DFT results

At the GGA-PBEsol level, Hf$_{3}$C$_{2}$Sb$_{2}$ in #164 shows a magnetic moment of 0.00 μB/atom. According to r2SCAN+rVV10, Rh$_{2}$GaAs in #31 has a volume of 14.9 Å³/atom.